First-principles data

r2SCAN+rVV10 with independent particles and HSE06's gap, at 589 nm gives NiMnIn2O6 (P21/c) a Δn at 589 nm (for hν < direct Eg) of 0.045 and a refractive index at 589 nm (for photon energies below the direct gap) of 2.54.
r2SCAN with independent particles and HSE06's gap, at 589 nm gives Zn2GaO2N (Cmc2_1) a Δn at 589 nm (for hν < direct Eg) of 0.037 and a refractive index at 589 nm (for photon energies below the direct gap) of 2.14.